DFT results

r²SCAN gives hexagonal NbCu in P-6m2, hexagonal an energy of formation of 0.26 eV per atom.